{"compound": "WErO₄Cl", "space_group": "C2/m, monoclinic", "method": "r2SCAN", "conduction-band density-of-states effective mass [mₑ]": 1.4, "effective DOS Nc (T = 300 K) [per cm³]": 4.1e+19, "energy of the next conduction band above the lowest one [eV]": 0.44, "effective mass of holes [mₑ]": 1.7, "m*_DOS,h [mₑ]": 9.4, "effective density of states at the valence band edge at room temperature [per cm³]": 7.3e+20}
{"compound": "K₂SiS₄", "space_group": "C2/m, monoclinic", "method": "r2SCAN+rVV10", "conduction-band density-of-states effective mass [mₑ]": 1.4, "effective DOS Nc (T = 300 K) [per cm³]": 4.3e+19, "energy of the next conduction band above the lowest one [eV]": 0.47, "effective mass of holes [mₑ]": 1.4, "m*_DOS,h [mₑ]": 4.3, "effective density of states at the valence band edge at room temperature [per cm³]": 2.2e+20}
{"compound": "Li8Sb2S", "space_group": "Immm", "method": "r2SCAN", "conduction-band density-of-states effective mass [mₑ]": 0.47, "effective DOS Nc (T = 300 K) [per cm³]": 8.1e+18, "energy of the next conduction band above the lowest one [eV]": 1.80, "effective mass of holes [mₑ]": 0.51, "m*_DOS,h [mₑ]": 1.5, "effective density of states at the valence band edge at room temperature [per cm³]": 4.7e+19}
{"compound": "CoCrWO6", "space_group": "P42nm", "method": "r2SCAN+U", "conduction-band density-of-states effective mass [mₑ]": 1.3, "effective DOS Nc (T = 300 K) [per cm³]": 3.7e+19, "spacing of the two lowest conduction bands in the spin channel of the CBM [eV]": 0.42, "effective mass of holes [mₑ]": 4.9, "m*_DOS,h [mₑ]": 5.6, "effective density of states at the valence band edge at room temperature [per cm³]": 3.3e+20}
{"compound": "zinc orthoborate (Zn₃(BO₃)₂)", "space_group": "P-1, triclinic", "method": "r2SCAN", "conduction-band density-of-states effective mass [mₑ]": 0.45, "effective DOS Nc (T = 300 K) [per cm³]": 7.6e+18, "energy of the next conduction band above the lowest one [eV]": 1.68, "effective mass of holes [mₑ]": 3.6, "m*_DOS,h [mₑ]": 6.6, "effective density of states at the valence band edge at room temperature [per cm³]": 4.3e+20}
{"compound": "NiTl₂O₄", "space_group": "Ima2, orthorhombic", "method": "r2SCAN+U", "conduction-band density-of-states effective mass [mₑ]": 0.13, "effective DOS Nc (T = 300 K) [per cm³]": 1.2e+18, "spacing of the two lowest conduction bands in the spin channel of the CBM [eV]": 2.35, "effective mass of holes [mₑ]": 2.9, "m*_DOS,h [mₑ]": 4.4, "effective density of states at the valence band edge at room temperature [per cm³]": 2.3e+20}
{"compound": "CsSO₃Cl", "space_group": "P2₁/c, monoclinic", "method": "r2SCAN", "conduction-band density-of-states effective mass [mₑ]": 2.8, "effective DOS Nc (T = 300 K) [per cm³]": 1.2e+20, "energy of the next conduction band above the lowest one [eV]": 0.03, "effective mass of holes [mₑ]": 49, "m*_DOS,h [mₑ]": 27, "effective density of states at the valence band edge at room temperature [per cm³]": 3.6e+21}
{"compound": "CaTlSBr", "space_group": "R3m, rhombohedral", "method": "r2SCAN+rVV10", "conduction-band density-of-states effective mass [mₑ]": 2.6, "effective DOS Nc (T = 300 K) [per cm³]": 1.1e+20, "energy of the next conduction band above the lowest one [eV]": 1.04, "effective mass of holes [mₑ]": 0.64, "m*_DOS,h [mₑ]": 0.74, "effective density of states at the valence band edge at room temperature [per cm³]": 1.6e+19}
{"compound": "VFeLaCaO₆", "space_group": "Pc, monoclinic", "method": "r2SCAN+U", "conduction-band density-of-states effective mass [mₑ]": 5.6, "effective DOS Nc (T = 300 K) [per cm³]": 3.4e+20, "spacing of the two lowest conduction bands in the spin channel of the CBM [eV]": 0.01, "effective mass of holes [mₑ]": 5.4, "m*_DOS,h [mₑ]": 8.7, "effective density of states at the valence band edge at room temperature [per cm³]": 6.4e+20}
{"compound": "Be₂MgSrF₈", "space_group": "C2/m, monoclinic", "method": "r2SCAN", "conduction-band density-of-states effective mass [mₑ]": 0.62, "effective DOS Nc (T = 300 K) [per cm³]": 1.2e+19, "energy of the next conduction band above the lowest one [eV]": 1.93, "effective mass of holes [mₑ]": 4.1, "m*_DOS,h [mₑ]": 6.6, "effective density of states at the valence band edge at room temperature [per cm³]": 4.2e+20}
{"compound": "AuIrS2", "space_group": "P2/c", "method": "r2SCAN", "conduction-band density-of-states effective mass [mₑ]": 0.45, "effective DOS Nc (T = 300 K) [per cm³]": 7.6e+18, "energy of the next conduction band above the lowest one [eV]": 0.23, "effective mass of holes [mₑ]": 0.34, "m*_DOS,h [mₑ]": 0.50, "effective density of states at the valence band edge at room temperature [per cm³]": 8.8e+18}
{"compound": "Zn₄TlSb₃O₁₂", "space_group": "R3, rhombohedral", "method": "r2SCAN", "conduction-band density-of-states effective mass [mₑ]": 0.78, "effective DOS Nc (T = 300 K) [per cm³]": 1.7e+19, "energy of the next conduction band above the lowest one [eV]": 2.03, "effective mass of holes [mₑ]": 2.9, "m*_DOS,h [mₑ]": 4.4, "effective density of states at the valence band edge at room temperature [per cm³]": 2.3e+20}
{"compound": "C₈H₁₁N₉O₅", "space_group": "P2₁/m, monoclinic", "method": "r2SCAN+rVV10", "conduction-band density-of-states effective mass [mₑ]": 2.8, "effective DOS Nc (T = 300 K) [per cm³]": 1.2e+20, "energy of the next conduction band above the lowest one [eV]": 0.26, "effective mass of holes [mₑ]": 8.1, "m*_DOS,h [mₑ]": 5.5, "effective density of states at the valence band edge at room temperature [per cm³]": 3.2e+20}
{"compound": "NiSO₃·6H₂O", "space_group": "R3, rhombohedral", "method": "r2SCAN+U+rVV10", "conduction-band density-of-states effective mass [mₑ]": 37, "effective DOS Nc (T = 300 K) [per cm³]": 5.7e+21, "spacing of the two lowest conduction bands in the spin channel of the CBM [eV]": 0.00, "separation between the spin-up and spin-down conduction band minima [eV]": 0.91, "effective mass of holes [mₑ]": 19, "m*_DOS,h [mₑ]": 12}
{"compound": "PdSe₂O₆", "space_group": "P2₁/c, monoclinic", "method": "r2SCAN", "conduction-band density-of-states effective mass [mₑ]": 2.2, "effective DOS Nc (T = 300 K) [per cm³]": 8.3e+19, "energy of the next conduction band above the lowest one [eV]": 0.00, "effective mass of holes [mₑ]": 3.1, "m*_DOS,h [mₑ]": 3.6, "effective density of states at the valence band edge at room temperature [per cm³]": 1.7e+20}
{"compound": "AuCsSiH₆", "space_group": "P1, triclinic", "method": "r2SCAN", "conduction-band density-of-states effective mass [mₑ]": 1.5, "effective DOS Nc (T = 300 K) [per cm³]": 4.4e+19, "energy of the next conduction band above the lowest one [eV]": 0.74, "effective mass of holes [mₑ]": 7.5, "m*_DOS,h [mₑ]": 14, "effective density of states at the valence band edge at room temperature [per cm³]": 1.3e+21}
{"compound": "MoTl₂NaF₆", "space_group": "Fm-3m, cubic", "method": "r2SCAN+U", "conduction-band density-of-states effective mass [mₑ]": 0.68, "effective DOS Nc (T = 300 K) [per cm³]": 1.4e+19, "spacing of the two lowest conduction bands in the spin channel of the CBM [eV]": 1.15, "separation between the spin-up and spin-down conduction band minima [eV]": 0.13, "effective mass of holes [mₑ]": 10, "m*_DOS,h [mₑ]": 19}
{"compound": "TaLa₂KO₆", "space_group": "C2/m, monoclinic", "method": "r2SCAN", "conduction-band density-of-states effective mass [mₑ]": 3.9, "effective DOS Nc (T = 300 K) [per cm³]": 1.9e+20, "energy of the next conduction band above the lowest one [eV]": 0.60, "effective mass of holes [mₑ]": 5.5, "m*_DOS,h [mₑ]": 12, "effective density of states at the valence band edge at room temperature [per cm³]": 1e+21}
{"compound": "ZnTl₂Br₈", "space_group": "C2/m, monoclinic", "method": "r2SCAN+rVV10", "conduction-band density-of-states effective mass [mₑ]": 0.44, "effective DOS Nc (T = 300 K) [per cm³]": 7.4e+18, "energy of the next conduction band above the lowest one [eV]": 0.44, "effective mass of holes [mₑ]": 1.8, "m*_DOS,h [mₑ]": 3.9, "effective density of states at the valence band edge at room temperature [per cm³]": 1.9e+20}
{"compound": "Ba2CrNbS6", "space_group": "C2/m", "method": "r2SCAN", "conduction-band density-of-states effective mass [mₑ]": 1.7, "effective DOS Nc (T = 300 K) [per cm³]": 5.5e+19, "spacing of the two lowest conduction bands in the spin channel of the CBM [eV]": 0.15, "effective mass of holes [mₑ]": 1.4, "m*_DOS,h [mₑ]": 2.0, "effective density of states at the valence band edge at room temperature [per cm³]": 7.3e+19}
{"compound": "NiZnF₅", "space_group": "C2/c, monoclinic", "method": "r2SCAN+U", "conduction-band density-of-states effective mass [mₑ]": 2.9, "effective DOS Nc (T = 300 K) [per cm³]": 1.3e+20, "spacing of the two lowest conduction bands in the spin channel of the CBM [eV]": 0.33, "effective mass of holes [mₑ]": 6.8, "m*_DOS,h [mₑ]": 11, "effective density of states at the valence band edge at room temperature [per cm³]": 9e+20}
{"compound": "Ca₅Ge₂N₆", "space_group": "C2/m, monoclinic", "method": "r2SCAN", "conduction-band density-of-states effective mass [mₑ]": 0.35, "effective DOS Nc (T = 300 K) [per cm³]": 5.1e+18, "energy of the next conduction band above the lowest one [eV]": 0.75, "effective mass of holes [mₑ]": 2.2, "m*_DOS,h [mₑ]": 3.6, "effective density of states at the valence band edge at room temperature [per cm³]": 1.7e+20}
{"compound": "RaMnS₂O₈", "space_group": "C2/m, monoclinic", "method": "r2SCAN+U", "conduction-band density-of-states effective mass [mₑ]": 0.52, "effective DOS Nc (T = 300 K) [per cm³]": 9.4e+18, "spacing of the two lowest conduction bands in the spin channel of the CBM [eV]": 0.63, "effective mass of holes [mₑ]": 6.9, "m*_DOS,h [mₑ]": 7.9, "effective density of states at the valence band edge at room temperature [per cm³]": 5.6e+20}
{"compound": "PaMg₃Rb₂F₁₂", "space_group": "R-3m, rhombohedral", "method": "r2SCAN", "conduction-band density-of-states effective mass [mₑ]": 33, "effective DOS Nc (T = 300 K) [per cm³]": 4.9e+21, "spacing of the two lowest conduction bands in the spin channel of the CBM [eV]": 0.00, "separation between the spin-up and spin-down conduction band minima [eV]": 0.58, "m*_DOS,h [mₑ]": 26, "effective density of states at the valence band edge at room temperature [per cm³]": 3.4e+21}